DFT results

Compound & Theory & R(Sb-H_LG) in the reactant, LG = leaving group [Å] & Σ(Wiberg-Mayer bond orders) to the leaving ligand & Relaxed force constant of the cleaved bond, before cleavage [N/m] & Bader charge of the leaving ligand in the reactant [e] & Electronic bond dissociation energy without fragment relaxation [kJ/mol] \\
\hline
gas-phase reaction SbH → Sb + H & PBE0-D3(BJ) & 1.716 & 0.99 & 221 & -0.33 & 251 \\